crystal & symmetry & system & functional & remark & overall energy of reaction per atom etched [eV] \\
\hline
(001) CuCl2 surface & - & reaction Cu* + 2 Cl* + 2 CH3SH(g) → Cu vacancy + Cu(SCH3)2(g) + 2 HCl(g) at a top Cu atom (originally bonded to 4 Cl), cell area 1.67 nm² & rev-vdW-DF2//r2SCAN+rVV10 & r2SCAN+rVV10 missed its lab check on which materials etch; a lower magnetic state may exist; its electronic state is in doubt & 2.70 \\
fluorinated m-HfO2(-111) with 18.3 F/nm² & - & reaction Hf* + 4 F* + 2 HNMe2(g) → Hf vacancy + HfF2(NMe2)2(g) + 2 HF(g) at a top Hf atom (originally bonded to 6 F; already out on the surface, 6.3 Å from its lattice site), rebuilt surface geometry, in-plane cell area 1.31 nm² & RPBE//r2SCAN+rVV10 & r2SCAN+rVV10 missed its lab check on which materials etch; the surface has many rebuilt forms, and lower ones may exist; the surface is metastable, as it has a lower form & 3.34 \\
ZrF4(s) & C2/c & etch reaction ZrF4(s) + 2 CH3CN(g) → ZrF4(CH3CN)2(g) & rev-vdW-DF2//r2SCAN+rVV10 & only r2SCAN+rVV10 has a lab check's verdict & 0.77 \\
α-AlF3(11-20) slab & - & reaction Al* + 3 F* + Zn(C2H5)2(g) → Al vacancy + AlF2(C2H5)(g) + ZnF(C2H5)(g) at a top Al atom (originally bonded to 5 F), cell area 1.39 nm² & rev-vdW-DF2//r2SCAN+rVV10 & r2SCAN+rVV10 missed its lab check on which materials etch & 4.01 \\
fivefold site of GaF3(01-12) & - & reaction Ga* + 3 F* + NMe3(g) → Ga vacancy + GaF3(NMe3)(g) at a top Ga atom (originally bonded to 5 F), cell area 2.01 nm² & ωB97M-V//r2SCAN+rVV10 & not checked against measurements & 2.58 \\
CuO (111) surface, no adsorbates & - & reaction Cu* + 2 HCl(g) + NH3(g) → Cu vacancy holding 2 H + CuCl2(NH3)(g) at a top Cu atom (originally bonded to 3 O), cell area 1.39 nm² & HSE06-D3(BJ)//r2SCAN+rVV10 & not checked against measurements; another spin state is close in energy; r2SCAN+rVV10 distorts this crystal's cell & -1.67 \\
(111) SrF2 surface & - & reaction Sr* + 2 F* + 2 C2H6(g) → Sr vacancy + Sr(C2H5)2(g) + 2 HF(g) at a top Sr atom (originally bonded to 7 F), cell area 1.29 nm² & r2SCAN+rVV10 & this method missed its lab check on which materials etch & 12.59 \\
(-111) HfF4 surface & - & reaction Hf* + 4 F* + 3 Hhfac(g) → Hf vacancy + HfF(hfac)3(g) + 3 HF(g) at a top Hf atom (originally bonded to 6 F), cell area 1.78 nm² & r2SCAN+rVV10 & this method missed its lab check on which materials etch & 2.35 \\
ZnF2(s) & P42/mnm & etch reaction ZnF2(s) + 2 PEt3(g) → ZnF2(PEt3)2(g) & HSE06-D3(BJ)//r2SCAN+rVV10 & only r2SCAN+rVV10 has a lab check's verdict & 0.31 \\
W bulk crystal & Im-3m & etch reaction W(s) + 3 CO(g) → W(CO)3(g) & r2SCAN+rVV10 & not checked against measurements & 1.36 \\
fivefold site of ScF3(100) & - & reaction Sc* + 3 F* + N2H4(g) → Sc vacancy + ScF3(N2H4)(g) at a top Sc atom (originally bonded to 5 F), cell area 1.62 nm² & HSE06-D3(BJ)//r2SCAN+rVV10 & not checked against measurements; includes a rearrangement of the surface; the vacancy's form may be peculiar to r2SCAN+rVV10 & 4.34 \\
surface-fluorinated bixbyite In2O3(111) (F coverage: 3.4 atoms/nm²) & - & reaction In* + 3 F* + 2 PEt3(g) → In vacancy + InF3(PEt3)2(g) at a top In atom (originally bonded to 3 O and 3 F), cell area 1.78 nm² & rev-vdW-DF2//r2SCAN+rVV10 & not checked against measurements & 2.75 \\